Computed values

## tetragonal Dy$_{2}$Pd$_{2}$Cd (space group P4/mbm), (100) facet, 3.8 Å slab
DFT-PBEsol results
density of states within about 0.2 eV of the Fermi level: 3.455 states/eV per atom
spin polarisation near the Fermi level: -78.24 %
largest spin moment on one atom: 4.498 μB

## tetragonal NiCu$_{4}$ (space group I4/m), (110) facet, 11.9 Å slab
PBEsol+DMFT results
largest lasting moment of a d shell in the paramagnet: 0.160 μB
largest instantaneous moment of a d shell: 0.960 μB
mass enhancement of the quasiparticles: 1.348

## rhombohedral HfPd$_{4}$Al$_{3}$ (space group R$\bar{3}$m)
DFT-r2SCAN results
lattice constant a: 4.413 Å
lattice constant c: 21.76 Å

## cubic Sc$_{2}$RuCo (space group Fm$\bar{3}$m), (110) facet, 11.0 Å slab
AM05 results
density of states within about 0.2 eV of the Fermi level: 0.899 states/eV per atom

## hexagonal V$_{4}$AgGaC$_{2}$ (space group P$\bar{6}$m2), (11$\bar{2}$0) facet, 5.8 Å slab
WC results
work function: 3.62 eV

## HfTi2Ni2Si3 (space group Pm), neutral Hf-on-Ni antisite (3-fold site), 32-atom cell
DFT-PBEsol results
density of states within about 0.4 eV of the Fermi level: 0.734 states/eV per atom

## Ti2V2AlN3 (space group P63/mmc)
OFR2 results
density of states within about 0.4 eV of the Fermi level: 0.545 states/eV per atom

## trigonal Co$_{2}$AlSi$_{2}$ (space group P$\bar{3}$m1), indium dopant on an aluminum site, 1 out of 9
DFT-PBEsol results
substitution energy: 2.08 eV

## wurtzite InAs (space group P6$_{3}$mc), chromium dopant on an indium site, 1 out of 18
vdW-DF2 results
remark: doubtful: it includes the strain energy of another functional's geometry
substitution energy: 0.85 eV

## trigonal InSbSSe$_{2}$ (space group P3m1), 2D form, 1 monolayer
HSE06+D3(BJ) results
calculated band gap: 1.33 eV

## tetragonal NiCu$_{2}$Al (space group I4/mmm)
MACE-MPA-0 (machine-learned potential) results
shear modulus (Hill average): 48.49 GPa
Young's modulus (Hill average): 130.5 GPa
elastic constant C11: 169.8 GPa
elastic constant C12: 152.8 GPa
elastic constant C13: 112.0 GPa
elastic constant C33: 179.8 GPa

## tetragonal ordered Hf$_{0.2}$Ti$_{0.8}$C (space group I4/mmm), (110) facet, 4.4 Å slab
DFT-HSE06 results
work function: 3.41 eV

## rhombohedral Ca$_{4}$Ni (space group R$\bar{3}$m), cobalt dopant on a nickel site, 1 out of 7
DFT (LDA) results
density of states within about 0.4 eV of the Fermi level: 0.762 states/eV per atom

## NbIr5Ga4 (space group P4/mmm)
SOGGA results
density of states within about 0.2 eV of the Fermi level: 0.284 states/eV per atom

## orthorhombic MgCd$_{2}$Se$_{3}$ (space group Imm2), (010) facet, 6.4 Å slab
PBEsol+D3(BJ) results
remark: doubtful: it includes the strain energy of another functional's geometry
surface energy: 0.64 J/m2

## tetragonal Au$_{4}$Zn$_{3}$In (space group P4/mmm)
r2SCAN+D3(BJ)-ATM+SOC results
density of states within about 0.4 eV of the Fermi level: 0.225 states/eV per atom

## TiN
HSE03 results
calculated band gap: 0.00 eV
measured: band gap = 0 eV (rock-salt (B1), a metal, no gap)

## tetragonal CaCo$_{2}$BP (space group I4mm), (100) facet, 3.6 Å slab
HSE12s results
remark: doubtful: it includes the strain energy of another functional's geometry
surface energy: 1.96 J/m2

## rhombohedral CaZnAsCl (space group R$\bar{3}$m), 2D form, 2-layer-thick film
rVV10 results
cleavage energy: 0.27 J/m2

## BaRhCu2 (space group R-3m), (11-20) surface, 4.3 Å film
r2SCAN+SOC results
density of states within about 0.2 eV of the Fermi level: 0.596 states/eV per atom

## monoclinic ordered Ga$_{0.4}$Al$_{0.6}$As (space group Cm), (010) facet, 8.0 Å slab
DFT-r2SCAN results
surface energy: 0.79 J/m2

## hexagonal Zr$_{3}$Ti$_{3}$CoSe$_{2}$ (space group P$\bar{6}$2m)
MACE-MPA-0 (machine-learned potential) results
elastic constant C44: 81.55 GPa
Poisson's ratio (Hill average): 0.320
longitudinal speed of sound in a polycrystal: 5.761 km/s
transverse speed of sound in a polycrystal: 2.962 km/s
elastic Debye temperature: 381.5 K

## cubic InNiGe (space group F$\bar{4}$3m), neutral antisite nickel on the germanium sublattice, 24-atom simulation cell, with respect to the elemental phases
DFT-HSE06 results
remark: doubtful: it includes the strain energy of another functional's geometry
formation energy: 1.06 eV

## Ti2NbAl5 (space group I4/mmm)
BEEF-vdW results
remark: doubtful: it includes the strain energy of another functional's geometry
formation energy: -0.40 eV/atom

## Ga3Al5As7Sb (space group Cm), Hg substituting for Ga (site 2 of 3), 1 in 6
AM05 results
remark: doubtful: it includes the strain energy of another functional's geometry
substitution energy: 1.45 eV

## orthorhombic GeO$_{2}$ (space group Pnma)
evGW0@r2SCAN results
calculated smallest direct gap: 6.103 eV
measured: GeO2 (rutile, P42/mnm): band gap = 4.68 eV

## monoclinic Zn$_{2}$HfO$_{4}$ (space group C2/m)
DFT-r2SCAN results
calculated band gap: 3.36 eV

## tetragonal CaFeSn$_{3}$ (space group I4mm), (100) facet, 7.1 Å slab
DFT-HSE06 results
remark: doubtful: the cells may differ in a second way, such as a distortion that only some of them made, so their differences needn't come from the stated change
largest spin moment on one atom: 2.961 μB

## monoclinic InGa$_{5}$TeSe$_{5}$ (space group Cm)
r2SCAN+D3(BJ) results
mean distance from Se to its 3 nearest neighbours: 2.495 Å

## Cr2Co3Ni3 (space group Fmmm)
vdW-DF-cx results
remark: doubtful
magnetic moment: 0.18 μB/atom

## hexagonal CaYPt$_{4}$In$_{2}$ (space group P$\bar{6}$m2), neutral native calcium interstitial, 32-atom supercell
DFT-r2SCAN results
density of states within about 0.4 eV of the Fermi level: 0.416 states/eV per atom

## hexagonal SrCuGe (space group P6$_{3}$/mmc), neutral vacant germanium site, 24-atom supercell
r2SCAN+SOC results
density of states within about 0.4 eV of the Fermi level: 0.514 states/eV per atom